DFT results

When monoclinic SrCu3S3O (Pm) is calculated with PBEsol (remark: doubtful: the cell and its end members may not have kept one structure), the energy of mixing from SrCu3O4 and SrCu3S4 in the Cmmm structure is 37.10 meV/atom.